compound	space group	system	functional	remark	result
non-crystalline InGaZnO4	-	O atom (bonded to 1 In and 2 Zn; 3.78 Å from the defect) at an O vacancy holding one H (charge -1; as H on metal; the missing O was bonded to 2 Ga and 1 Zn; nearest metals Ga at 1.5 Å, Ga at 1.5 Å, Zn at 2.0 Å, Zn at 3.8 Å and In at 3.8 Å)	r2SCAN	such values missed their lab check; a learned potential made the glass; metals trap two of the electrons, and in HSE06 such forms are almost never as stable as charge +1	quadrupole coupling C_Q of ¹⁷O 5.02 MHz; field-gradient asymmetry η 0.63
extra Ni atom in organosilicate glass (SiCOH) with one methyl group to three Si	-	charge state q = -1, lowest-energy site per supercell, averaged over supercells	r2SCAN	this method missed its lab check; the glass is a bond-switching model	distance from Ni to its nearest atom 1.88 Å
CO adsorbed on the Mo(110) surface precovered with 10.7 × 10^14 F atoms/cm²	-	supercell area of 1.12 nm²	rev-vdW-DF2	the layer rearranges into a higher form than its reference, and a lower one may exist; the layer has a lower arrangement that the search missed	net Bader charge on the adsorbate -0.33 e; work function change on adsorption 0.28 eV; highest harmonic wavenumber of the adsorbate 1946 cm-1
loss of one H atom from adsorbed CH2CHCH2 to the surface, forming CH2CHCH* and H*, on Al-terminated NiAl(100)	-	-	rev-vdW-DF2	this method missed its lab check	activation barrier from the adsorbed reactant 1.28 eV
amorphous mixed oxide of indium, gallium and zinc in the atomic proportions 3:1:2	-	O atom (bonded to 2 In and 1 Ga; 3.32 Å from the defect) at an O vacancy (charge 0; the missing O was bonded to 1 In and 2 Zn; nearest metals Zn at 1.7 Å, Zn at 1.8 Å, In at 1.8 Å, In at 3.2 Å and Ga at 3.5 Å)	r2SCAN	such values missed their lab check; a learned potential made the glass	quadrupole coupling C_Q of ¹⁷O 4.67 MHz; field-gradient asymmetry η 0.19
Si0.25Ge0.75(001) 2×1 surface with spectator H adatoms away from the reaction site	-	reaction Cl* + H* → HCl(g) (recombinative desorption) at neighbouring atoms of two dimers in one row (Si-Cl and Si-H), 2.51 nm² supercell	RPBE//r2SCAN+rVV10	r2SCAN+rVV10 missed its lab check on barriers; a lower path may exist; one random arrangement of the alloy	activation barrier 2.72 eV; reverse barrier (from the adsorbed products) -0.03 eV; overall barrier (largest rise from any state to a later one, desorption included) 2.77 eV
ordered Hf0.5Zr0.5O2	#7	complex of nitrogen on the oxygen site and aluminum on the hafnium site, polar orthorhombic phase, Hf and Zr in alternate (001) planes, charge -1, spin 1/2, on the O site with 2 Hf and 1 Zr at a mean 2.11 Å, about C1 symmetry, nucleus: Zr with 6 O at 2.01 to 2.34 Å and 1 N at 2.25 Å, 2.25 Å from the atom with the most spin	r2SCAN on HSE06 geometries	this charge is never the stable one; the isotropic part is numerically unsure by about 3 MHz; the isotropic part lacks core polarization; in a test radical the isotropic part was over 25% off the all-electron value	isotropic ⁹¹Zr hyperfine coupling a 9.41 MHz
SnO2 (P42/mnm) doped on the O site at an atomic ratio I/(I + O) = 1.04% (5.7×10²⁰ cm⁻³)	-	neutral dopants repeated periodically, r2SCAN lattice constants of the undoped host, site symmetry m (C_s), SOC neglected	TASK on r2SCAN geometries	the same calculation in HSE06 missed its lab check; another form is close in energy, and other methods may prefer it	calculated change in the band gap (undoped host with as many electrons in jellium) -0.010 eV; rise of the absorption edge (undoped host with as many electrons in jellium) 0.949 eV; optical effective mass (undoped host with as many electrons in jellium) 0.357 m_e; unscreened plasma energy (undoped host with as many electrons in jellium) 1.49 eV
near-interface W vacancy in the hBN/1L WSe2 heterostructure	-	monolayer WSe2 side of interface 2, 3.2 Å in, site with 6 Se neighbours	r2SCAN+rVV10	one site in one model; includes a wider rearrangement of the stack; the carrier is trapped on other atoms nearby; not converged with the cell's size; the same calculation in HSE06 missed its lab check	transition level above valence band of monolayer WSe2 (0/-1) 0.46 eV; transition level above valence band of monolayer WSe2 (-1/-2) 1.08 eV
β-Ga2O3	C2/m	Al on Ga's site next to Si on Ga's site, charge +1, at a 6-fold site of Ga and a 4-fold site of Ga, Cs symmetry, local vibrational mode: the highest of 4, mainly a stretch of O-Si	RPBE at r2SCAN's lattice	its lab check passed, but had no case like this	harmonic wavenumber 883 cm-1
interfacial N dangling bond backed by two Ga and one Al, with H added, in Si3N4 on the polar faces of Al0.25Ga0.75N	-	1.0 Å from the Si3N4/N-face Al0.25Ga0.75N(000-1) interface (interface 2), on the Al0.25Ga0.75N side	HSE06	one site in one model	net spin moment (charge state 0) 0.00 μB
180° domain wall lying on (11-20) in R3c LiNbO3	-	Y wall, both axes perpendicular to the polar direction strained by -3%	LDA on r2SCAN+rVV10 geometries	not checked against measurements	wall energy 142 mJ/m²; barrier for the whole wall to move one step 62.8 mJ/m²
amorphous In-Ga-O with In:Ga = 1:5	-	O atom (bonded to 3 Ga; 2.57 Å from the defect) at interstitial H (charge -1; as H on metal; nearest metals Ga at 1.6 Å, In at 2.1 Å, Ga at 3.0 Å, Ga at 3.0 Å and Ga at 3.3 Å)	HSE06 on r2SCAN geometries	such values missed their lab check; a learned potential made the glass; usually not the lowest form at this charge	quadrupole coupling C_Q of ¹⁷O 4.28 MHz
amorphous In-Ga-Zn oxide (In:Ga:Zn = 2:1:3)	-	O atom (bonded to 2 In and 1 Zn; 3.75 Å from the defect) at an O vacancy holding one H (charge -1; as H on metal; the missing O was bonded to 2 In and 2 Zn; nearest metals Zn at 1.7 Å, In at 1.8 Å, Zn at 2.0 Å, In at 2.4 Å and In at 3.5 Å)	LAK on r2SCAN geometries	such values missed their lab check; a learned potential made the glass; it may ionize in a larger cell; metals trap two of the electrons, and in HSE06 such forms are almost never as stable as charge +1	quadrupole coupling C_Q of ¹⁷O -4.71 MHz
antipolar Pbca-ZrO2 with 6.25% of the host cations replaced by zinc and 6.25% by molybdenum	-	stress-free, Zr28Zn2Mo2O64 SQS supercell, one configuration	r2SCAN+rVV10	-	mean Bader charge of Zn 1.42 e; mean Bader charge of Zr 2.69 e; mean Bader charge of Mo 2.85 e; mean Bader charge of O -1.31 e
galena (lead(II) sulfide)	-	cadmium on the lead site, chemical potentials referenced to the elemental phases	HSE06	not checked against measurements	formation energy with Fermi level in mid gap 0.01 eV; most stable charge with Fermi level in mid gap 0.00 e; formation energy with Fermi level at valence band top (charge 0) 0.01 eV
TaB2	P6/mmm	F migration by the interstitial mechanism, in the fastest direction, within the (001) plane, under 1 bar each of HF and H2, as if the solution stayed dilute and no compound formed	RPBE + harmonic transition-state theory on rescaled r2SCAN geometries and vibrations	not checked against measurements; the real crystal is probably full of vacancies, unlike this ideal one	log10 of the permeability in atoms/(m s) (100 °C) -73.1; log10 of the permeability in atoms/(m s) (400 °C) -32.8; log10 of the permeability in atoms/(m s) (800 °C) -14.1
4H-silicon carbide	-	complex of an oxygen interstitial defect and titanium on the silicon site, 4H polytype, charge -1, spin 1/2, on the quasi-cubic site of Si, about Cs symmetry, nucleus: Si with 4 C at 1.84 to 1.92 Å, 2.96 Å from the atom with the most spin	PBEsol on HSE06 geometries	this charge is never the stable one; sensitive to the k-mesh; rough, as it's sensitive to the k-mesh; the isotropic part lacks core polarization	isotropic ²⁹Si hyperfine coupling a 2.46 MHz; axial ²⁹Si hyperfine coupling b (A∥ = a + 2b) -2.43 MHz
rhombohedral germanium monotelluride	#160	polar rhombohedral, shear system (0001)[-12-10], other five stress components relaxed	r2SCAN	-	lowest phonon frequency (over a small supercell's wavevectors without the translations, negative if imaginary, at 5.2% shear strain) 1.29 THz
clean (2 × 1) Ge(001) surface	-	band of the rock of CH3 bonded to Si (mixed with the wag of SiH2 bonded to C and Ge; 2 modes per cell) at the reacting site after the step SiH3CH3(g) → SiH2CH3* + H* (at the two atoms of one dimer (bare Ge and bare Ge)), 2.6 nm² surface cell	r2SCAN+rVV10	the product may have lower forms	harmonic wavenumber (intensity-weighted mean) 860 cm-1; harmonic wavenumber with D in place of H 672 cm-1
amorphous mixed oxide of indium, gallium and zinc in the atomic proportions 1:1:4	-	O atom (bonded to 1 In, 1 Ga and 2 Zn; 3.22 Å from the defect) at an O vacancy (charge 0; the missing O was bonded to 2 Ga and 2 Zn; nearest metals Ga at 1.5 Å, Ga at 1.6 Å, Zn at 2.5 Å, Zn at 2.8 Å and Zn at 3.3 Å)	LAK on r2SCAN geometries	such values missed their lab check; a learned potential made the glass; includes a lasting rearrangement of the glass	quadrupole coupling C_Q of ¹⁷O -2.71 MHz
thermal Ir ALD on Ir(100) using (MeCp)Ir(CHD) followed by H2O	-	doses: 10 Pa for 2 s then 100 Pa for 10 s, with 5 s purges, chd: 1,3-cyclohexadiene	a mean-field microkinetic model on r2SCAN+rVV10//rev-vdW-DF2 (worse than guessing on published processes)	this model missed its lab check; the precursor already loosens a ligand as it lands; the model has no sink for the precursor's carbon, so any that stays limits growth; no sign that the precursor is stable	highest temperature of the ALD window (scanned from 50 to 400 °C) 400 °C
free-standing TiO2(110) thin film (rutile, P42/mnm, 6 cation layers)	-	Sc-doped on Ti sites in a 2×1 cell, 2 Sc and 1 O vacancy per 38 Å² cell, bare, dopants in the outermost cation layer	one-shot HSE06 on r2SCAN+rVV10 orbitals and geometries	the same calculation in r2SCAN+rVV10 missed its lab check	segregation energy from the film's middle (negative if favorable) -0.268 eV per Sc
amorphous In-Ga-O with In:Ga = 1:1	-	Ga atom (bonded to 4 O at 1.83 to 1.92 Å) (the higher in coupling of 2 such), quenched structure 7, no defects	r2SCAN with semicore states	such values missed their lab check; a learned potential made the glass; the sign means little, as η is near 1	quadrupole coupling C_Q of ⁷¹Ga 18.1 MHz
α-aluminum oxide	-	complex of zinc on the aluminum site and nitrogen on the oxygen site, q = 0, S = 1, approximate C1 symmetry	HSE06	such values missed their lab check; not corrected for spin contamination	zero-field splitting D (spin-spin part only) 40541 MHz; size of the zero-field splitting E (spin-spin part only) 549 MHz
gaseous C2F5Cl	-	name: chloropentafluoroethane	G0W0@ωB97X-D3(BJ)//ωB97X-D3(BJ)	not checked against measurements	binding energy of occupied level 9 (counted from the highest, with levels of like energy grouped) 20.4 eV; binding energy of occupied level 10 (counted from the highest, with levels of like energy grouped) 21.3 eV; binding energy of occupied level 11 (counted from the highest, with levels of like energy grouped) 21.6 eV; binding energy of occupied level 12 (counted from the highest, with levels of like energy grouped) 23.3 eV; binding energy of occupied level 13 (counted from the highest, with levels of like energy grouped) 25.6 eV; binding energy of occupied level 14 (counted from the highest, with levels of like energy grouped) 27.7 eV
otherwise bare GaP(110) surface	-	reaction H* + H* → H2(g) (recombinative desorption) at two bonded surface atoms (Ga-H and P-H), cell area 1.25 nm²	r2SCAN+rVV10	this method missed its lab check on barriers; a higher saddle may lie on the way; a state may be no true minimum	reverse barrier (from the adsorbed products) 1.29 eV
Ca/Zr co-substituted wurtzite GaN with cation-site fractions of 8.33% Ca and 8.33% Zr	-	(0001) thin film, in-plane biaxial strain +2%, one Ga40Ca4Zr4N48 quasirandom supercell, homogeneous ferroelectric switching along the path through the planar h-BN-like configuration	HSE06 on r2SCAN+rVV10 geometries	not checked against measurements	switching barrier 352.7 meV per formula unit
cubic ordered In0.25Al0.75As	#215	argon interstitial defect, chemically ordered alloy	r2SCAN	-	distance from the Ar atom to its nearest neighbour, Al (charge +2) 2.59 Å; distance from the Ar atom to its nearest neighbour, Al (charge 0) 2.63 Å
the aqueous equilibrium [Cr(C2H8NO)(OH)(H2O)4]³⁺ ⇌ [Cr(C2H6NO)(H2O)4]²⁺ + H2O + H⁺	-	ligand, in any protonation state: ethanolamine	ωB97M-V/SMD//B3LYP-D4 with no outer waters and a literature proton hydration energy	this method missed its lab check; the method's mean absolute error on like measurements is 4.1 log units	pKa at 25 °C -4.6; standard Gibbs energy of reaction at 25 °C -26.1 kJ/mol
Cd-doped Si3Ge (P-4m2, 2.08% of Si sites substituted, 7.5×10²⁰ cm⁻³)	-	chemically ordered alloy, neutral supercell dopants, site coordinated by 2 Si + 2 Ge, host r2SCAN lattice constants, mm2 site symmetry, SOC neglected	HSE06 on r2SCAN geometries	not checked against measurements; another form is close in energy, and other methods may prefer it; one dopant per cell can't show mixed charge states	number of free holes per dopant 2
hydroxyl-covered monoclinic HfO2(-111) with OH densities of 2.3 nm⁻² (terminal) and 2.3 nm⁻² (bridging)	-	N atom (in C9H17N2Zr; bonded to 2 C and Zr, and to Hf of the surface; one of 2 alike) of the adsorbed product of the step O-H* + ZrCp(NMe2)3 → O-Zr(C5H5)(NMe2)2* + HNMe2, surface concentration Γ = 0.76 nm⁻²	r2SCAN ΔSCF on r2SCAN+rVV10 geometries	not checked against measurements; the product may have lower forms	core-level N 1s binding-energy shift (relative to N bonded to 2 C and Zr in gaseous ZrCp(NMe2)3, a mean over 3 such atoms) 0.23 eV; initial-state part of the N 1s shift (relative to N bonded to 2 C and Zr in gaseous ZrCp(NMe2)3, a mean over 3 such atoms) 1.26 eV; final-state (screening) part of the N 1s shift (relative to N bonded to 2 C and Zr in gaseous ZrCp(NMe2)3, a mean over 3 such atoms) -1.03 eV